First-principles data

Task: estimate the r2SCAN+rVV10 result for the reaction MoO2Cl2 → MoO2Cl* + Cl* at a full inhibitor layer of ethanol (bound by EtOH → C2H5O* + ½ H2; 5.9 per nm²), less one molecule per cell, on bare Mo(110) (1.54 nm² cell) (remark: an unconfirmed saddle; the reference layer relaxed to a lower form).
Answer: reacting Mo-Cl distance at the transition state (shorter of two) 2.63 Å, reacting Mo-Cl distance at the transition state (longer of two) 2.79 Å and reacting Mo-Mo distance at the transition state 2.50 Å